Computed values

At the r2SCAN+rVV10 level, the (001) surface of monoclinic Ba3Ga2Sb4 (C2/m) (Ba-terminated, with Sb beneath) shows a work function of 2.40 eV.
According to DFT-r2SCAN, the (011) surface of monoclinic LiNb10O18 (P21/c) (terminated by half a layer of Li2O2, with NbO4 beneath) has a work function of 3.96 eV.
At the DFT-r2SCAN level, the (110) surface of monoclinic Cu2InSeS2 (Cc) (Cu-terminated, with S and Cu beneath) shows a work function of 5.28 eV.
At the DFT-r2SCAN level, the (10-11) surface of rhombohedral Cu3Cr8SnS16 (R3m) (Cr-terminated, with 2 S (out of 3 S) and Cr beneath) shows a work function of 4.35 eV.
According to r2SCAN+rVV10, the (11-20) surface of rhombohedral Li(O2)4 (R-3m) (terminated by half a layer of O, with LiO4 beneath) has a work function of 4.76 eV.
At the DFT-r2SCAN level, the (001) surface of orthorhombic Sc3Ge7 (Cmmm) (Sc2Ge3-terminated, with ScGe4 beneath) shows a work function of 3.83 eV.
At the DFT-r2SCAN level, the (100) surface of YbNi4Au (F-43m) (ending in 2 Ni over Yb) shows a work function of 4.31 eV.
According to DFT-r2SCAN, the (010) surface of orthorhombic Ti3SiC (Cmcm) (terminated by 2 Ti, with Ti beneath) has a work function of 3.80 eV.
At the DFT-r2SCAN level, the (101) surface of tetragonal SrMnRhGe2 (I-4m2) (Mn-terminated, with Ge, Ge, Rh, Sr, Mn, Ge, Ge, Rh and Sr beneath) shows a work function of 4.31 eV.
At the DFT-r2SCAN level, the (01-12) surface of rhombohedral SmAu3Al7 (R-3c) (terminated by half a layer of Al, with Au beneath) shows a work function of 4.26 eV.
According to DFT-r2SCAN, the (110) surface of tetragonal Nb3B2 (P4/mbm) (Nb-terminated, with 2 Nb beneath) has a work function of 4.68 eV. Measurements on Nb3B2 (P4/mbm) find a work function of 3.3 eV (thermionic emission).
At the DFT-r2SCAN level, the (111) surface of L12 CoPt3 (CoPt3-terminated, with CoPt3 beneath) shows a work function of 5.30 eV.
According to DFT-r2SCAN, the (10-11) surface of Ni2In-type MnPtGa (Ga-terminated, with Pt beneath) has a work function of 4.50 eV.
At the DFT-r2SCAN level, the (100) surface of tetragonal U2Ir2Sn (P4/mbm) (Sn-terminated, with Ir beneath) shows a work function of 4.26 eV.
According to DFT-r2SCAN, the (101) surface of Sc6Ga2CO (P4/mmm) (ending in ScGa over Sc2C) has a work function of 3.56 eV.
According to DFT-r2SCAN, the (10-11) surface of hexagonal Fe3Al9Si (P63/mmc) (terminated by 2 Al, with Al beneath) has a work function of 4.39 eV.
According to DFT-r2SCAN, the (110) surface of tetragonal Dy2Au2In (P4/mbm) (terminated by half a layer of In, with Dy beneath) has a work function of 3.89 eV.
According to DFT-r2SCAN, the (110) surface of tetragonal Tm2Cu2In (P4/mbm) (Tm-terminated, with 2 In beneath) has a work function of 3.68 eV.
At the DFT-r2SCAN level, the (110) surface of long-period superstructure ε-Cu3Sn (CuSn-terminated, with 2 Cu, CuSn and 2 Cu beneath) shows a work function of 4.55 eV.
At the r2SCAN+rVV10 level, the (112) surface of orthorhombic Ag2GaSbTe4 (Fmm2) (Te-terminated, with Sb beneath) shows a work function of 5.09 eV.
According to DFT-r2SCAN, the (100) surface of V4SiSb2 (I4/mcm) (ending in V over Sb) has a work function of 4.43 eV.
According to DFT-r2SCAN, the (001) surface of orthorhombic La3Au4Zn4 (Immm) (LaAu2-terminated, with La beneath) has a work function of 3.55 eV.
According to DFT-r2SCAN, the (131) surface of Li2Ca3N6 (Pmma) (ending in 2 Li over 2 Ca) has a work function of 2.50 eV.
At the DFT-r2SCAN level, the (0001) surface of hexagonal Zr5Sn3B (P63/mcm) (terminated by half a layer of Zr2B, with Zr3Sn3 beneath) shows a work function of 3.35 eV.
At the DFT-r2SCAN level, the (110) surface of tetragonal YFe4Al8 (I4/mmm) (terminated by 2 Al, with 2 Al and 2 Fe beneath) shows a work function of 4.06 eV.
According to DFT-r2SCAN, the (11-20) surface of Zr6MnGe2 (P-62m) (ending in Zr over 2 Zr) has a work function of 3.52 eV.
According to DFT-r2SCAN, the (101) surface of Sc4TiN4 (I4/m) (ending in Sc over N, Sc and N) has a work function of 2.84 eV.
According to DFT-r2SCAN, the (0001) surface of hexagonal Ti2PtAuAl2 (P-6m2) (Ti-terminated, with PtAl beneath) has a work function of 3.26 eV.
According to DFT-r2SCAN, the (110) surface of Mn5Ge (Cmmm) (ending in Mn over Mn and Ge) has a work function of 3.58 eV.
At the DFT-r2SCAN level, the (10-11) surface of Cu (R-3m) (ending in Cu over Cu and Cu) shows a work function of 4.76 eV. As measured, Cu (Fm-3m) has a work function of 4.6 eV (typical value).
According to DFT-r2SCAN, the (100) surface of tetragonal Co8Zn (I4/mmm) (terminated by half a layer of Co2Zn, with 3 Co beneath) has a work function of 4.56 eV.
At the DFT-r2SCAN level, the (001) surface of L10 MnIr (Ir-terminated, with Mn beneath) shows a work function of 5.20 eV.